Computed values

Crystal & Space group & Case & Method & Result \\
\hline
SnPtS₂Se₂ & Pm & antimony on the tin site, substituted fraction x = 1/4 & PBE+D3(BJ) & a-axis length 5.333 Å; length of lattice vector b 3.727 Å; lattice constant c 6.404 Å; mean dopant–neighbour distance over the 6 closest atoms 2.679 Å; per-atom volume change ΔV/V0 -0.608 % \\
chalcopyrite BeSiAs2 & I-42d & S substituting for As, 1 in 16 & r2SCAN & a-axis length 5.342 Å; lattice constant c 10.54 Å; mean dopant–neighbour distance over the 4 closest atoms 2.281 Å; per-atom volume change ΔV/V0 -0.963 % \\
GeSSe & P3m1 & antimony on the germanium site, substituted fraction x = 1/9 & r2SCAN+D3(BJ) & a-axis length 3.528 Å; lattice constant c 6.040 Å; mean dopant–neighbour distance over the 6 closest atoms 2.600 Å; per-atom volume change ΔV/V0 2.501 % \\
IrO2 & P42/mnm & Bi substituting for Ir, 1 in 8 & PBEsol & a-axis length 4.559 Å; lattice constant c 3.211 Å; mean dopant–neighbour distance over the 6 closest atoms 2.158 Å; per-atom volume change ΔV/V0 4.825 % \\